DFT results

Q: What does transition-state theory on r2SCAN+rVV10 give for a single Co adatom on Al(111) with Ir in a quarter of its top layer (remark: not checked against measurements; the search for paths was incomplete; a lower site may have been missed; the adatom is metastable, as it's lower once it enters or rearranges the surface; a saddle lies slightly off the traced path; the added element's arrangement is assumed; the prefactor is assumed, and may be tenfold off; only a scale, as the barrier is under 3 kT)?
A: The k_ex per path, adatom ↔ surface atom (T = 25 °C) is 1e+12 s⁻¹, the k_ex per path, adatom ↔ surface atom (T = 100 °C) is 1.8e+12 s⁻¹, the k_ex per path, adatom ↔ surface atom (T = 250 °C) is 3.8e+12 s⁻¹ and the k_ex per path, adatom ↔ surface atom (T = 400 °C) is 6.2e+12 s⁻¹.

Q: What does transition-state theory on PBEsol with r2SCAN+rVV10's prefactor give for an adsorbed Co monomer on Cu(110) stretched biaxially by 1.5% (remark: not checked against measurements; the adatom is metastable, as it's lower once it enters or rearranges the surface; the prefactor is assumed, and may be tenfold off)?
A: The k_ex per path, adatom ↔ surface atom (T = 25 °C) is 670000 s⁻¹, the k_ex per path, adatom ↔ surface atom (T = 100 °C) is 1.4e+07 s⁻¹, the k_ex per path, adatom ↔ surface atom (T = 250 °C) is 4.5e+08 s⁻¹ and the k_ex per path, adatom ↔ surface atom (T = 400 °C) is 3.1e+09 s⁻¹.

Task: estimate the transition-state theory on RPBE with r2SCAN+rVV10's prefactor result for Mg_1 on Au(100) (remark: the same calculation in r2SCAN+rVV10 missed its lab check on barriers; the prefactor is assumed, and may be tenfold off).
Answer: k_ex per path, adatom ↔ surface atom (T = 25 °C) 7.1e+10 s⁻¹ and k_ex per path, adatom ↔ surface atom (T = 100 °C) 1.7e+11 s⁻¹

Q: What does transition-state theory on PBEsol with r2SCAN+rVV10's prefactor give for a single adatom of Co on Ta(110) with one quarter of its top-layer sites taken by Cu (remark: not checked against measurements; may be too low, as the atom has already sunk at this saddle; the adatom is metastable, as it's lower once it enters or rearranges the surface; functionals disagree on its spin; the added element's arrangement is assumed; the prefactor is assumed, and may be tenfold off)?
A: The k_ex per path, adatom ↔ surface atom (T = 25 °C) is 1.4e+06 s⁻¹, the k_ex per path, adatom ↔ surface atom (T = 100 °C) is 3e+07 s⁻¹, the k_ex per path, adatom ↔ surface atom (T = 250 °C) is 9.4e+08 s⁻¹ and the k_ex per path, adatom ↔ surface atom (T = 400 °C) is 6.4e+09 s⁻¹.